Calculated properties

## Ga3InS4 (P3m1, No. 156), under biaxial strain of +2% in the (0001) plane, other dimensions fixed
rev-vdW-DF2 results
calculated minimum direct band gap: 0.811 eV

## Zr3HfSi4 (Pm, No. 6), under +1.2% shear between [100] and [010]
PET-OMat-S (machine-learned potential) results
strain energy E_s: 0.557 meV/atom
shear stress τ: 0.839 GPa